| Crystal | Space group | System | Method | True tensile stress at 10.3% strain [GPa] | True tensile stress at 12% strain [GPa] | True tensile stress at 15% strain [GPa] |
|---|---|---|---|---|---|---|
| germanium telluride | R3m, #160 | polar rhombohedral structure, in uniaxial strain normal to (0001), lateral lattice held | RPBE | 0.87 | 0.87 | 0.81 |